According to HSE06, Fe on Ga's site next to a vacancy of N in wurtzite GaN (P63mc) (charge 0, spin 2, about Cs symmetry, nucleus: Ga with 4 N at 1.91 to 1.96 Å, 3.21 Å from the atom with the most spin, mean of 2 alike) (remark: the isotropic part lacks core polarization) has a principal value of A(⁶⁹Ga) closest to zero of 3.59 MHz, a ⁶⁹Ga principal hyperfine coupling constant (second largest in magnitude) of 4.33 MHz and a largest-magnitude principal value of the ⁶⁹Ga hyperfine tensor of 6.07 MHz.